{"formula": "Pb7S5Se2", "sg": "R-3m", "case": "pressurized to 6 GPa", "xc": "SevenNet-l3i5 (machine-learned potential)", "volume per atom [Å³/atom]": 25.4}
{"formula": "Rb2LaYO4", "sg": "P2/m", "case": "in the K2LaYO4 lattice", "xc": "GGA-PBEsol", "threshold energy for strong absorption (10 per micrometer) [eV]": 4.406, "reflectivity at 589 nm [%]": 12.43, "refractive index n (λ = 589 nm)": 2.089, "absorption index k at 589 nm": 0.000, "refractive index n (λ = 193 nm)": 2.279, "absorption index k at 193 nm": 0.929}
{"formula": "Zr3TiSe2Te6", "sg": "P2/m", "xc": "HSE06+D3(BJ)", "remark": "doubtful: the average over energy may be far from the value at the Fermi level itself, and can even change the other way", "density of states N(E) averaged over approximately E_F ± 0.4 eV [states/eV per atom]": 0.181}
{"formula": "Cs2AuSb", "sg": "Cmcm", "xc": "TASK", "reciprocal of the direction-averaged inverse hole effective mass [m0]": 1.543}